Simulation summary

Calculations on the Sb–Si complex (Sb_Ge–Si_Ge) in diamond-cubic Ge (Fd-3m) (at the measured lattice, charge +1, C3v symmetry) with RPBE yield a mean distance from Si to 3 Ge neighbours (for the defect's Si, 64-site cell, one k-point) of 2.395 Å.